Computed values

At the evGW@r²SCAN level, YSeCl (F-43m) (on the lattice of LaSeCl) shows a calculated electronic band gap of 4.48 eV.

According to r²SCAN+D3(BJ)+SOC, ordered W1.5Mo1.5Al (Pmm2, no. 25) has a calculated electronic band gap of 0.00 eV.

According to HSE06, BaAgZnIn (R3m, no. 160) has a calculated electronic band gap of 0.00 eV.

According to WC, Ti2Zr4B3C (C2) (on the lattice of Hf2Zr4B3C) has an average DOS within approximately ±0.2 eV of the Fermi level of 0.669 states/eV per atom.

At the HSE06 level, K2NaAsBr2Cl4 (I4/mmm) shows a calculated minimum direct band gap of 3.875 eV.

At the optB88-vdW level, La3As2Sb (P-3m1) shows a lowest zone-center optical phonon frequency (negative if imaginary) of 76.79 cm-1.

At the r2SCAN level, ordered YW0.5Mo0.5 (P4mm, no. 99) shows a calculated electronic band gap of 0.00 eV.

According to PBEsol+D3, CsKPbF6 (P312, no. 149) has an atomic volume of 22.9 Å³/atom.